First-principles data

* HfO2 (P42/nmc), Y on Hf's site: r2SCAN (remark: this charge state isn't settled) d_min(Y–O), q = +1 2.18 Å, off-center displacement of Y (charge state +1) 0.07 Å
* cubic In2O3, Y replacing In (Y_In), on the 24d site with 6 O neighbours at a mean 2.19 Å: r2SCAN (remark: this charge state isn't settled) d_min(Y–O), q = +2 2.20 Å, off-center displacement of Y (charge state +2) 0.21 Å